Simulation summary

Si₃Ge₂C₇ (space group Cm) was studied in PET-MAD-S 1.6 (machine-learned potential) (remark: doubtful: the cell and its end members may not have kept one structure), where its E_mix (ref. Si₅C₇ and Ge₅C₇, both Cm) equals 14.53 meV per atom.